Simulation summary

CuIn2Bi2 in C2/c, neutral In on the Bi site, 30-atom host supercell / r²SCAN+SOC / density of states N(E) averaged over approximately EF ± 0.4 eV 0.387 states/eV per atom
Mg9Zr3ZnCu23 in P31m / r²SCAN / density of states N(E) averaged over approximately EF ± 0.4 eV 0.402 states/eV per atom
Rh3Cu in C2/m, neutral O interstitial, 32-atom host supercell / HSE12s / density of states N(E) averaged over approximately EF ± 0.4 eV 0.712 states/eV per atom
LaRhSn in P31m, substitutional Bi impurity at the Sn site, substituted fraction x = 1/9 / r²SCAN / density of states N(E) averaged over approximately EF ± 0.4 eV 0.576 states/eV per atom
CoCu3Al6 in P3m1 / AM05 / density of states N(E) averaged over approximately EF ± 0.4 eV 0.208 states/eV per atom
Ba7LaBi2Se4 in P1, middle one of the dopant pairs / WC / density of states N(E) averaged over approximately EF ± 0.4 eV 0.741 states/eV per atom
Fe4Pd3Pt2 in Imm2 / HISS (remark: doubtful: the cells may be in different spin or electronic states, so their differences needn't come from the stated change) / density of states N(E) averaged over approximately EF ± 0.4 eV 0.262 states/eV per atom / spin polarization ratio near the Fermi energy -17.66 %
CaLaIr in Pnma, substitutional Hf impurity at the Ca site, substituted fraction x = 1/8 / OFR2 / density of states N(E) averaged over approximately EF ± 0.4 eV 0.683 states/eV per atom